Calculated properties

hcp ruthenium, substitutional copper by r²SCAN (remark: the same calculation in PBEsol missed its lab check) → P_min, lowest principal value of the elastic dipole tensor Pij (P > 0 for expansion) -3.0 eV, intermediate eigenvalue of the elastic dipole tensor (positive for lattice expansion) -3.0 eV, elastic dipole tensor, max. principal value (> 0 for expansion) -1.9 eV
c-silicon, interstitial nickel atom complexed with substitutional aluminum, lowest-energy configuration for each charge state by HSE06 → lowest principal value of the elastic dipole tensor for q = -1, EF = E_VBM (positive = expansive) 4.1 eV, middle of the three eigenvalues of the elastic dipole P, charge state q = -1, Fermi level pinned at the VBM, P > 0 for expansion 6.0 eV, P_max(q = -1, EF = E_VBM), largest eigenvalue of the elastic dipole tensor (positive = expansion) 7.1 eV
ZB gallium arsenide, missing arsenic atom complexed with a nitrogen-for-arsenic substitution, lowest-energy configuration for each charge state by r²SCAN → lowest principal value of the elastic dipole tensor for q = -1, EF = E_VBM (positive = expansive) -29.2 eV, middle of the three eigenvalues of the elastic dipole P, charge state q = -1, Fermi level pinned at the VBM, P > 0 for expansion -27.6 eV, P_max(q = -1, EF = E_VBM), largest eigenvalue of the elastic dipole tensor (positive = expansion) -13.7 eV
alpha-germanium, interstitial oxygen atom complexed with substitutional nitrogen, lowest-energy configuration for each charge state by r²SCAN → lowest principal value of the elastic dipole tensor for q = +1, EF = E_VBM (positive = expansive) -9.0 eV, middle of the three eigenvalues of the elastic dipole P, charge state q = +1, Fermi level pinned at the VBM, P > 0 for expansion -7.7 eV, P_max(q = +1, EF = E_VBM), largest eigenvalue of the elastic dipole tensor (positive = expansion) 1.4 eV
hexagonal gallium nitride, interstitial zinc atom, lowest-energy structure on the migration pathway by PBEsol (remark: a rival form or path lies close; not checked against measurements) → lowest principal value of the elastic dipole tensor for q = +2, EF = E_VBM (positive = expansive) 11.2 eV, middle of the three eigenvalues of the elastic dipole P, charge state q = +2, Fermi level pinned at the VBM, P > 0 for expansion 18.0 eV, P_max(q = +2, EF = E_VBM), largest eigenvalue of the elastic dipole tensor (positive = expansion) 18.0 eV
anatase (titanium dioxide), aluminum-for-titanium substitution, lowest-energy configuration for each charge state by DD-r2SCAN (remark: not checked against measurements) → lowest principal value of the elastic dipole tensor for q = -1, EF = E_VBM (positive = expansive) -5.7 eV, middle of the three eigenvalues of the elastic dipole P, charge state q = -1, Fermi level pinned at the VBM, P > 0 for expansion -3.5 eV, P_max(q = -1, EF = E_VBM), largest eigenvalue of the elastic dipole tensor (positive = expansion) -3.5 eV
FeSi-type cobalt monosilicide, phosphorus-for-silicon substitution by RPBE (remark: not checked against measurements) → P_min, lowest principal value of the elastic dipole tensor Pij (P > 0 for expansion) -2.3 eV, intermediate eigenvalue of the elastic dipole tensor (positive for lattice expansion) -0.2 eV, elastic dipole tensor, max. principal value (> 0 for expansion) -0.2 eV
4H-silicon carbide, fluorine-for-carbon substitution complexed with a boron-for-silicon substitution, lowest-energy configuration for each charge state by DD-r2SCAN (remark: not checked against measurements) → lowest eigenvalue of the elastic dipole tensor in charge state 0 (positive for lattice expansion) -19.4 eV, intermediate eigenvalue of the elastic dipole tensor in charge state 0 (positive for lattice expansion) 5.9 eV, largest principal value of the elastic dipole tensor in charge state 0 (positive for lattice expansion) 8.0 eV
β-silicon nitride, oxygen-for-nitrogen substitution complexed with a carbon-for-nitrogen substitution, lowest-energy configuration for each charge state by DD-r2SCAN (remark: the pair may not be bound; the supercell may bias an open shell's anisotropy; not checked against measurements) → lowest principal value of the elastic dipole tensor for q = +1, EF = E_VBM (positive = expansive) 2.1 eV, middle of the three eigenvalues of the elastic dipole P, charge state q = +1, Fermi level pinned at the VBM, P > 0 for expansion 5.3 eV, P_max(q = +1, EF = E_VBM), largest eigenvalue of the elastic dipole tensor (positive = expansion) 5.7 eV
wurtzite aluminum nitride, molybdenum-for-aluminum substitution, lowest-energy configuration for each charge state by r²SCAN (remark: the spin is unsure; not checked against measurements) → lowest eigenvalue of the elastic dipole tensor in charge state 0 (positive for lattice expansion) 2.5 eV, intermediate eigenvalue of the elastic dipole tensor in charge state 0 (positive for lattice expansion) 9.3 eV, largest principal value of the elastic dipole tensor in charge state 0 (positive for lattice expansion) 11.3 eV
c-indium(III) oxide, nitrogen-for-oxygen substitution complexed with an aluminum-for-indium substitution, lowest-energy configuration for each charge state by HSE06 (remark: the supercell may bias an open shell's anisotropy; not checked against measurements) → lowest eigenvalue of the elastic dipole tensor in charge state 0 (positive for lattice expansion) -11.6 eV, intermediate eigenvalue of the elastic dipole tensor in charge state 0 (positive for lattice expansion) -9.8 eV, largest principal value of the elastic dipole tensor in charge state 0 (positive for lattice expansion) -8.6 eV
C54 titanium disilicide, interstitial boron atom, lowest-energy structure on the migration pathway by r²SCAN (remark: not checked against measurements) → P_min, lowest principal value of the elastic dipole tensor Pij (P > 0 for expansion) 0.9 eV, intermediate eigenvalue of the elastic dipole tensor (positive for lattice expansion) 5.5 eV, elastic dipole tensor, max. principal value (> 0 for expansion) 6.7 eV
o-hafnia in Pca2_1, oxygen self-interstitial complexed with the oxygen self-interstitial, lowest-energy configuration for each charge state by r²SCAN (remark: not checked against measurements) → lowest principal value of the elastic dipole tensor for q = -2, EF = E_VBM (positive = expansive) 6.4 eV, middle of the three eigenvalues of the elastic dipole P, charge state q = -2, Fermi level pinned at the VBM, P > 0 for expansion 19.9 eV, P_max(q = -2, EF = E_VBM), largest eigenvalue of the elastic dipole tensor (positive = expansion) 33.6 eV
monoclinic zirconium dioxide, rhodium-for-zirconium substitution, lowest-energy configuration for each charge state by DD-r2SCAN (remark: not checked against measurements) → lowest principal value of the elastic dipole tensor for q = -3, EF = E_VBM (positive = expansive) -1.3 eV, middle of the three eigenvalues of the elastic dipole P, charge state q = -3, Fermi level pinned at the VBM, P > 0 for expansion 11.1 eV, P_max(q = -3, EF = E_VBM), largest eigenvalue of the elastic dipole tensor (positive = expansion) 17.9 eV
theta-TaN in P-6m2, Mg on Ta's site next to a vacancy of Ta, in the lowest form on its migration path by r²SCAN (remark: not checked against measurements) → P_min, lowest principal value of the elastic dipole tensor Pij (P > 0 for expansion) -29.2 eV, intermediate eigenvalue of the elastic dipole tensor (positive for lattice expansion) -1.9 eV, elastic dipole tensor, max. principal value (> 0 for expansion) 0.3 eV
hafnium silicate (HfSiO4) in I4_1/amd, interstitial hydrogen atom complexed with a boron-for-silicon substitution, lowest-energy configuration for each charge state by r²SCAN (remark: the supercell may bias an open shell's anisotropy; not checked against measurements) → lowest principal value of the elastic dipole tensor for q = +1, EF = E_VBM (positive = expansive) -12.2 eV, middle of the three eigenvalues of the elastic dipole P, charge state q = +1, Fermi level pinned at the VBM, P > 0 for expansion -8.2 eV, P_max(q = +1, EF = E_VBM), largest eigenvalue of the elastic dipole tensor (positive = expansion) -0.9 eV
carbon (C) in Fd-3m, substitutional oxygen complexed with substitutional germanium, lowest-energy configuration for each charge state by HSE06 → lowest principal value of the elastic dipole tensor for q = -1, EF = E_VBM (positive = expansive) 6.5 eV, middle of the three eigenvalues of the elastic dipole P, charge state q = -1, Fermi level pinned at the VBM, P > 0 for expansion 48.3 eV, P_max(q = -1, EF = E_VBM), largest eigenvalue of the elastic dipole tensor (positive = expansion) 67.5 eV
α-aluminum oxide in R-3c, phosphorus-for-oxygen substitution, lowest-energy configuration for each charge state by HSE06 (remark: not checked against measurements) → lowest principal value of the elastic dipole tensor for q = -1, EF = E_VBM (positive = expansive) 20.1 eV, middle of the three eigenvalues of the elastic dipole P, charge state q = -1, Fermi level pinned at the VBM, P > 0 for expansion 32.8 eV, P_max(q = -1, EF = E_VBM), largest eigenvalue of the elastic dipole tensor (positive = expansion) 41.4 eV
rutile tin dioxide in P4_2/mnm, titanium-for-tin substitution, lowest-energy configuration for each charge state by HSE06 (remark: the supercell may bias an open shell's anisotropy; not checked against measurements) → lowest principal value of the elastic dipole tensor for q = +1, EF = E_VBM (positive = expansive) -9.1 eV, middle of the three eigenvalues of the elastic dipole P, charge state q = +1, Fermi level pinned at the VBM, P > 0 for expansion -6.2 eV, P_max(q = +1, EF = E_VBM), largest eigenvalue of the elastic dipole tensor (positive = expansion) 0.7 eV
IGZO (InGaZnO4) in P2/m, gallium self-interstitial, cations ordered, energetically most favourable configuration at each charge by r²SCAN (remark: the same atoms are lower as another defect; not checked against measurements) → lowest principal value of the elastic dipole tensor for q = +1, EF = E_VBM (positive = expansive) 18.5 eV, middle of the three eigenvalues of the elastic dipole P, charge state q = +1, Fermi level pinned at the VBM, P > 0 for expansion 19.8 eV, P_max(q = +1, EF = E_VBM), largest eigenvalue of the elastic dipole tensor (positive = expansion) 37.6 eV
theta-copper dialuminide in I4/mcm, platinum-for-aluminum substitution by r²SCAN (remark: not checked against measurements) → P_min, lowest principal value of the elastic dipole tensor Pij (P > 0 for expansion) -6.4 eV, intermediate eigenvalue of the elastic dipole tensor (positive for lattice expansion) -1.1 eV, elastic dipole tensor, max. principal value (> 0 for expansion) 1.5 eV
bixbyite yttria, oxygen self-interstitial complexed with the oxygen self-interstitial, lowest-energy configuration for each charge state by HSE06 (remark: the pair may not be bound; the supercell may bias an open shell's anisotropy; not checked against measurements) → lowest principal value of the elastic dipole tensor for q = +2, EF = E_VBM (positive = expansive) 11.4 eV, middle of the three eigenvalues of the elastic dipole P, charge state q = +2, Fermi level pinned at the VBM, P > 0 for expansion 19.0 eV, P_max(q = +2, EF = E_VBM), largest eigenvalue of the elastic dipole tensor (positive = expansion) 24.7 eV
beta-gallium(III) oxide, interstitial nitrogen atom, lowest-energy configuration for each charge state by r²SCAN (remark: the supercell may bias an open shell's anisotropy; not checked against measurements) → lowest eigenvalue of the elastic dipole tensor in charge state 0 (positive for lattice expansion) 6.7 eV, intermediate eigenvalue of the elastic dipole tensor in charge state 0 (positive for lattice expansion) 11.2 eV, largest principal value of the elastic dipole tensor in charge state 0 (positive for lattice expansion) 19.1 eV
zinc blende Si0.5Ge0.5, interstitial carbon atom, ordered phase of the alloy, minimum-energy defect configuration at each q by DD-r2SCAN (remark: not checked against measurements) → lowest principal value of the elastic dipole tensor for q = -1, EF = E_VBM (positive = expansive) -5.7 eV, middle of the three eigenvalues of the elastic dipole P, charge state q = -1, Fermi level pinned at the VBM, P > 0 for expansion 4.1 eV, P_max(q = -1, EF = E_VBM), largest eigenvalue of the elastic dipole tensor (positive = expansion) 15.9 eV